| Formula | Space group | System | Theory | Remark | Result |
|---|---|---|---|---|---|
| In2GaAlP4 | #7 | neutral vacancy on the Al sublattice (V_Al), 32-atom cell | r²SCAN | doubtful: a label or description may not fit the structure that was computed | mean outward displacement of first-shell atoms from the defect site -0.664 Å |
| VRu3Si2 | #123 | neutral vacancy on the Ru sublattice (v_Ru) (14-fold site), 24-atom cell | v2-sregTM | - | N(E) within ~0.4 eV of EF 0.487 states/eV per atom; spin polarization near the Fermi level 18.10 %; net spin magnetic moment per cell 3.083 μ_B; highest spin magnetic moment among all atomic sites 0.725 μ_B |
| HfMoGe | Pnma | (001) surface, 16.5 Å film | r2SCAN+D3(BJ) | - | WF 4.35 eV |
| H2Cd2O3 | P-3m1 | sheet, 1 layer | GW (G₀W₀@PBE) | - | calculated energy gap 2.60 eV |
| Cs2TaF2Br4 | #12 | (110) face, 18.3 Å film | r2SCAN+rVV10+SOC | - | WF 3.49 eV |
| CoNiPtSi3 | #6 | - | PET-OMat-S (machine-learned potential) | - | B0 185 GPa |
| InGaF6 | R-3 | (11-20) surface, 5.2 Å film | GGA-PBEsol | - | calculated minimum direct band gap 3.852 eV |
| Fe2NiAl3 | P4/mmm | Cd substituting for Al (next to 6 Al and 8 Fe), 1 in 12 | GGA-PBEsol | - | N(E) within ~0.4 eV of EF 0.821 states/eV per atom; spin polarization near the Fermi level -40.93 %; net spin magnetic moment per cell 4.41 μ_B; highest spin magnetic moment among all atomic sites 0.603 μ_B |
| IrRhCoAl3 | #25 | neutral vacancy on the Co sublattice (V_Co) (site 1 of 2), 48-atom cell, from the pure elements | GGA-PBEsol | - | E_f 1.06 eV |
| TiTa2Mo3 | #123 | (110) face, 9.0 Å film | r²SCAN | - | WF 4.63 eV |
| Y6Rh5Pd | Cmmm | (010) surface, 21.5 Å film | r²SCAN | - | N(E) within ~0.2 eV of EF 0.530 states/eV per atom |
| Au2GeBi2 | #2 | (010) face, 6.0 Å film | vdW-DF3-opt1 | doubtful | N(E) within ~0.2 eV of EF 0.509 states/eV per atom |
| Ag5InSn | #123 | Sb-on-Sn substitution (Sb_Sn), 1 in 4 | r2SCAN+D3(BJ)-ATM | - | N(E) within ~0.4 eV of EF 0.329 states/eV per atom |
| CaScBi2 | #166 | (11-20) face, 12.7 Å film | N12 | - | WF 3.89 eV |
| BaCoAuP | P4/nmm | (100) surface, 5.7 Å film | BEEF-vdW | - | WF 3.62 eV |
| NbW2Mo | #225 | (110) face, 6.7 Å film | GGA-PBEsol | - | N(E) within ~0.2 eV of EF 1.083 states/eV per atom |
| TaRuFeAl | #216 | - | HSE06 | doubtful: it includes the strain energy of another functional's geometry | heat of formation -0.52 eV atom⁻¹ |
| Mg6Rh2Pd | #164 | Ag-on-Mg substitution (Ag_Mg) (next to 3 Mg, 1 Pd and 3 Rh), 1 in 24 | r²SCAN | - | N(E) within ~0.4 eV of EF 0.297 states/eV per atom |
| ScHf2Zr4Ti | #123 | Pb-on-Ti substitution (Pb_Ti), 1 in 4 | SOGGA | doubtful: it includes the strain energy of another functional's geometry | substitution energy E_sub -0.88 eV |
| Y3Ag2In | #123 | (101) face, 3.4 Å film | GGA-PBEsol | - | WF 3.68 eV |
| YScGe2 | #26 | - | HSE06 | - | N(E) within ~0.4 eV of EF 0.378 states/eV per atom |
| Mg4In5Ga | #123 | (101) face, 12.8 Å film | LDA | doubtful: the cells may differ in a second way, such as a distortion that only some of them made, so their differences needn't come from the stated change | N(E) within ~0.2 eV of EF 0.462 states/eV per atom |
| V4Ru3Co | P4/mmm | (110) surface, 6.3 Å film | GGA-PBEsol | - | net spin moment 0.10 μ_B/atom |
| PtPd3Au2 | #123 | - | MACE-MPA-0 (machine-learned potential) | - | modulus of rigidity (Hill average) 45.73 GPa; Young's modulus E in the Hill approximation 125.1 GPa; C11 226.0 GPa; C12 100.1 GPa; C13 144.1 GPa; C33 193.7 GPa |